DFT results

Cu2O(100) with 5.6 bridging OH per nm² (a model of copper's native oxide), HfCl4 adsorbed on a full inhibitor layer of aniline (bound by aniline + OH* → C6H6N* + H2O; 4.2 per nm²), 1.43 nm² cell; rev-vdW-DF2//r2SCAN+rVV10 (remark: not checked against measurements; the adsorbed precursor has a lower state, perhaps behind a barrier); molecular adsorption energy, E(surface + molecule) − E(surface) − E(molecule) -0.35 eV
gas-phase reaction Al(CH3)3 + Si(OCH3)(OSiH3)3 → Al(OSi(OSiH3)3)(CH3)2 + C2H6, second reactant: a molecular model of a methoxy group; surface modeled: silica; transition-state theory with Eckart tunneling on r2SCAN-D4//ωB97X-D3(BJ) (remark: not checked against measurements); log10(k∞/cm³ molecule⁻¹ s⁻¹) at 100 °C -36.0; log10(k∞/cm³ molecule⁻¹ s⁻¹) at 200 °C -31.7; log10(k∞/cm³ molecule⁻¹ s⁻¹) at 300 °C -28.9; log10(k∞/cm³ molecule⁻¹ s⁻¹) at 400 °C -26.8
gas-phase reaction e + H2NO → HNO + H⁺ + 2e; PBE0-D3(BJ)//ωB97X-D3(BJ) (remark: not checked against measurements); 0 K thermochemical threshold energy 16.58 eV
AlN(0001) slab with a mixed top termination of 75% Al–NH2 and 25% Al–NH3, O atom (in CHO2, which has no bond to the surface; bonded to C; accepting 2 H bonds from N; one of 2 alike) of reacted HCOOH (split into CHO2 (with no bond to the surface) and H (on N)), 1.00 nm⁻² coverage; PBEsol ΔSCF on r2SCAN+rVV10 geometries (remark: its lab check passed, but had no case like this; the slab has an unscreened polarization field; the slab's own field lowers the top's lines by roughly 0.55 eV against the substrate's; other products may be lower); O 1s XPS binding energy referred to the vacuum level of the surface before adsorption and calibrated to a single measured peak 534.90 eV
hydrogenated amorphous silicon carbide (SiC:H) with 42% H (modelled as Si40C44H60), one Xe atom, at one cell's lowest site, centred 2.87 Å from the nearest atom of the undisturbed glass, closest contact Xe to H 2.90 Å; r2SCAN on r2SCAN+rVV10 geometries (remark: not checked against measurements; the glass is a bond-switching model); solution energy E_sol (gas-phase reference, negative = bound) 0.00 eV
AlRu (Pm-3m), O in an interstitial position (O_i), in 1 bar H2O + 1 bar H2, provided no compound precipitates; RPBE on rescaled r2SCAN geometries (remark: not checked against measurements); base-10 logarithm of the solid solubility of oxygen at 100 °C in atoms per matrix atom -27.9; base-10 logarithm of the solid solubility of oxygen at 400 °C in atoms per matrix atom -16.4; base-10 logarithm of the solid solubility of oxygen at 800 °C in atoms per matrix atom -10.9
the gas-phase reaction RhBr2 → RhBr + Br; ωB97M-V//PBE0-D3(BJ) (remark: not checked against measurements; unsure, as CCSD(T) disagrees; spin-orbit coupling is treated only roughly); bond strength as the dissociation enthalpy at T = 298 K 231.5 kJ mol⁻¹; Gibbs energy change on reaction at 298 K and 1 bar 195 kJ mol⁻¹; Gibbs energy change on reaction at 500 K and 1 bar 168 kJ mol⁻¹; Gibbs energy change on reaction at 700 K and 1 bar 141 kJ mol⁻¹
Hf0.5Zr0.5O2 in the polar orthorhombic Pca2_1 structure doped with Si at 6.25% of cation sites and containing uncompensated O vacancies at 3.12% of O sites, zero external stress, random alloy modelled by one Hf15Zr15Si2O62 SQS; hybrid DFT (HSE06) (remark: not checked against measurements; the polar phase is strongly distorted); lattice constant a 5.276 Å; lattice constant b 5.036 Å; lattice parameter c 5.050 Å
Mn replacing Si at a (110) twin boundary in NiSi (MnP-type), solute concentration per unit boundary area: 2.94 nm⁻²; LDA + Landauer transport (remark: the same calculation in r2SCAN missed its lab check on pure metals' clean boundaries; what a magnetic solute adds depends strongly on the functional; may not be converged); spin-up specific resistance 3.19 fΩ m²; spin-down specific resistance 3.23 fΩ m²
EtOH adsorbed on bare amorphous InGaZnO4, associative (non-dissociative) adsorption at 0.86 nm⁻²; rev-vdW-DF2//r2SCAN+rVV10 (remark: not checked against measurements; one small patch, and a learned potential made the glass); ΔE_ads (negative means binding) -1.50 eV
InP (F-43m), slip by 1/2[1-10] on the (111) plane, shuffle plane, 2% in-plane biaxial compression; DFT (r2SCAN) (remark: not checked against measurements); unstable stacking fault energy γ_usf with relaxation only normal to the slip plane 954 mJ/m²; fraction of the full slip at which the generalized stacking fault energy peaks, relaxed only along the normal 0.5; τ_max (relaxed only along the normal) 7.80 GPa
Tl (Im-3m), r2SCAN-relaxed structure; r2SCAN+SOC (remark: the lattice has imaginary phonons at 295 K in one or more functionals); resistivity–mean free path product, constant-λ approximation 10.5 ×10⁻¹⁶ Ω m²
aqueous oxidation of the Si-H bond of Si(OSiH3)(SiH3)2-H (a cluster model of silicon's native oxide) by HO2⁻, multistep oxidation in 1 M etchant with 3 extra explicit solvent waters; ωB97M-V/SMD//B3LYP-D4 (remark: this method missed its lab check; the change with temperature is unreliable; probably too high, as this functional overestimates saddles with a long O-O bond); activation free energy at 80 °C (largest rise from the reactants or any earlier minimum) 65.4 kJ mol⁻¹; log10 of the reaction rate per bond in 1/s from the Eyring equation at 80 °C with 1 M etchant 3.2
bare TiN(100), reaction triazole → C2H2N3* + H* (by N-H scission, on the surface's metal atoms; triazole = 1,2,4-triazole), 1.16 nm² cell; RPBE//r2SCAN+rVV10 (remark: r2SCAN+rVV10 missed its lab check on barriers); energy of the transition state with respect to the separated reactants 0.88 eV
SiCl4/r-TiO2(110) (clean), associative (non-dissociative) adsorption at 0.87 nm⁻²; RPA+rSE@PBEsol//r2SCAN+rVV10 (remark: not checked against measurements; depends on the slab's thickness; at best metastable, as a reacted form is lower in r2SCAN+rVV10); ΔE_ads (negative means binding) -0.79 eV
silicon substituted for one cobalt atom 0.7 Å beneath the silicon-terminated (111) surface of CoSi2; rev-vdW-DF2; height of the silicon atom over the uppermost atoms of the pristine surface -0.14 Å; off-center displacement of Si 0.55 Å; shortest distance from the Si atom to another Si atom 2.40 Å; Bader charge on Si -0.36 e; largest host-lattice atomic displacement u_max 0.26 Å